{"compound": "gas-phase reaction Sn(iPr)4 → SnH(iPr)3 + propene", "method": "transition-state theory on ωB97M(2)//PBE0-D3(BJ)", "remark": "not checked against measurements", "log10 of the high-pressure-limit rate constant in s⁻¹ at 200 °C": -22.1, "log10 of the high-pressure-limit rate constant in s⁻¹ at 300 °C": -15.9, "log10 of the high-pressure-limit rate constant in s⁻¹ at 400 °C": -11.5}
{"compound": "the gas-phase reaction SbH2(OtBu) → SbH + tBuOH", "method": "transition-state theory on CCSD(T)//PBE0-D3(BJ)", "remark": "not checked against measurements; the products need a change of spin", "log10 of the high-pressure-limit rate constant in s⁻¹ at 200 °C": -7.6, "log10 of the high-pressure-limit rate constant in s⁻¹ at 300 °C": -3.9, "log10 of the high-pressure-limit rate constant in s⁻¹ at 400 °C": -1.3}
{"compound": "the gas-phase reaction SiCl3(OtBu) → SiCl3(OH) + Me2C=CH2", "method": "transition-state theory on CCSD(T)//PBE0-D3(BJ)", "remark": "not checked against measurements", "log10 of the high-pressure-limit rate constant in s⁻¹ at 200 °C": -8.6, "log10 of the high-pressure-limit rate constant in s⁻¹ at 300 °C": -4.6, "log10 of the high-pressure-limit rate constant in s⁻¹ at 400 °C": -1.8}
{"compound": "gas-phase reaction Li(NEtMe) → LiH + MeN=CHMe", "method": "transition-state theory on ωB97M-V//PBE0-D3(BJ)", "remark": "not checked against measurements; the saddle lies below the separated products", "log10 of the high-pressure-limit rate constant in s⁻¹ at 200 °C": 3.2, "log10 of the high-pressure-limit rate constant in s⁻¹ at 300 °C": 5.7, "log10 of the high-pressure-limit rate constant in s⁻¹ at 400 °C": 7.2}